Simulation summary

crystal; system; method; remark; result
O-deficient site (V_O) with 2 F added, close to the a-ZrO2/a-SiO2 interface; 0.3 Å deep in a-ZrO2, measured from interface 1; HSE06; "one site in one model; a lower structure may be missing; not checked against measurements"; "binding energy (positive if bound) relative to 2 free F atoms (Fermi level at the VBM of amorphous ZrO2) 4.20 eV; binding energy (positive if bound) relative to 2 free F atoms (Fermi level at mid-gap of amorphous ZrO2) 9.27 eV"
Se vacancy with added 2 F near the interface of amorphous Al2O3 on monolayer WSe2; at a depth of 1.6 Å in single-layer WSe2 from interface 1; HSE06+D3(BJ); "one site in one model; includes a wider rearrangement of the stack; the passivant doesn't stay bonded at the defect; not checked against measurements"; binding energy (positive if bound) relative to 2 free F atoms (charge -2 before and after) 9.75 eV
complex of one oxygen vacancy and 2 fluorine atoms near the interface of Al2O3 on GaN(0001); 1.1 Å inside the a-Al2O3 layer, measured from interface 2 with the N-face (000-1) of GaN; HSE06; "one site in one model; the defect moves or rebonds away from this site; not checked against measurements"; "binding energy (positive if bound) relative to 2 free F atoms (charge 0 before and after) 10.24 eV; binding energy (positive if bound) relative to 2 free F atoms (Fermi level at mid-gap of GaN) 10.24 eV; binding energy (positive if bound) relative to 2 free F atoms (Fermi level at the CBM of GaN) 10.24 eV"